Calculated properties

According to r2SCAN+rVV10, a film of hexagonal Cd(10-10) on orthorhombic PdSe2(001) has a shortest distance across of 2.84 Å and an interface dipole of -0.498 eV.
At the r2SCAN+rVV10 level, a film of cubic VN(100) on tetragonal PbClF(001) shows a shortest distance across of 2.64 Å and an interface dipole of -0.227 eV.
According to r2SCAN+rVV10, Fm-3m Ag(110) on R-3m KTbS2(10-14) has a shortest distance across of 2.57 Å and an interface dipole of 1.24 eV.
At the r2SCAN+rVV10 level, a film of face-centered cubic Pt(111) on orthorhombic YCuS2(100) shows a shortest distance across of 2.26 Å and an interface dipole of 1.22 eV.
According to r2SCAN+rVV10, P-3m1 Ta2C(0001) on P-3m1 BaMg2Sb2(0001) has a shortest distance across of 2.87 Å and an interface dipole of 1.90 eV.
At the r2SCAN+rVV10 level, a film of orthorhombic BaI2(100) on sulvanite-type Cu3VSe4(100) shows a shortest distance across of 2.46 Å.
According to r2SCAN+rVV10, a film of cubic LaPd3(110) on γ-Sr2GeSe4(010) has a shortest distance across of 2.38 Å and an interface dipole of 0.228 eV.
At the r2SCAN+rVV10 level, a film of cubic FeNi3(100) on orthorhombic Ag2BaSnS4(001) shows a shortest distance across of 2.14 Å and an interface dipole of -0.0266 eV.
According to r2SCAN+rVV10, a film of orthorhombic YGe(001) on cubic Cu3TaSe4(110) has a shortest distance across of 2.36 Å and an interface dipole of -1.87 eV.
At the r2SCAN+rVV10 level, Im-3m K(100) on P2/c GdTaO4(001) shows a shortest distance across of 2.71 Å and an interface dipole of -1.05 eV.
At the r2SCAN+rVV10 level, a film of tetragonal Mn2Au(001) on monoclinic LuTaO4(11-1) shows a shortest distance across of 1.87 Å and an interface dipole of 0.0911 eV.
According to r2SCAN+rVV10, P-3m1 Ag2F(01-11) on I-4 ZnIn2Te4(100) has a shortest distance across of 2.72 Å and an interface dipole of -0.871 eV.